Calculated properties

DFT-PBE predicts that a film, in (110) orientation, of ZnNi (about 8 Å thick, with Mn for the outermost Zn) has a density of states within about 0.2 eV of the Fermi level of 0.582 states/eV per atom, a spin polarisation near the Fermi level of -19.65 % and a largest spin moment on one atom of 3.818 μB.

DFT (r2SCAN) gives a 2D slab of Ga2AsI (space group Cm) (2 layers) a density of states within about 0.2 eV of the Fermi level of 0.118 states/eV per atom.

DFT (r2SCAN) predicts that a (001)-oriented surface of B20 nickel monosilicide (6.8 Å film) has a density of states within about 0.2 eV of the Fermi level of 0.352 states/eV per atom.

DFT-PBEsol predicts that a film, in (110) orientation, of ordered Hg0.5Mg0.5S (about 11 Å thick ({100} on the underlying cubic axes), with Pb for the outermost Hg) has a density of states within about 0.2 eV of the Fermi level of 0.081 states/eV per atom.

DFT-PBE predicts that ordered W0.4Mo0.6 (space group C2/m) has a density of states within about 0.2 eV of the Fermi level of 0.548 states/eV per atom.

DFT-PBE predicts that a (001)-oriented surface of molybdenum (space group Im-3m) (9.4 Å film) has a density of states within about 0.2 eV of the Fermi level of 0.954 states/eV per atom.

DFT-PBE gives a (110)-oriented surface of rock-salt zirconium nitride (space group Fm-3m) (9.7 Å film) a density of states within about 0.2 eV of the Fermi level of 0.340 states/eV per atom.

DFT-PBE gives a (110)-oriented surface of Ti2CN (space group P4/mmm) (12.9 Å film) a density of states within about 0.2 eV of the Fermi level of 0.319 states/eV per atom.